Simulation summary

| formula | space group | functional | remark | ΔH$_{mix}$ relative to LiZrRhSn (F$\bar{4}$3m) and NaZrRhSn (F$\bar{4}$3m) [meV atom⁻¹] |
|---|---|---|---|---|
| Sn$_{3}$Rh$_{3}$Zr$_{3}$Li$_{2}$Na | Imm2 | WC | doubtful: it includes the strain energy of another functional's geometry | 4.657 |